Simulation summary

compound & symmetry & case & functional & remark & ⁹¹Zr anisotropic hyperfine coupling constant b (A∥ = a + 2b) [MHz] \\
\hline
monoclinic ZrO2 & P2_1/c & As_{Zr}, charge 0, spin 1/2, about C1 symmetry, nucleus: Zr with 7 O at 2.04 to 2.27 Å, 3.68 Å from the atom with the most spin & r2SCAN on HSE06 geometries & this charge is never the stable one; the isotropic part lacks core polarization; in a test radical the isotropic part was over 25% off the all-electron value & -1.71 \\
HfZrO4 & Pc & Va_{Hf}, polar orthorhombic phase, Hf and Zr in alternate (001) planes, charge -1, spin 1/2, about C1 symmetry, nucleus: Zr with 7 O at 2.07 to 2.42 Å, 3.26 Å from the atom with the most spin & PBEsol on HSE06 geometries & the state is in doubt; the isotropic part lacks core polarization & 0.03 \\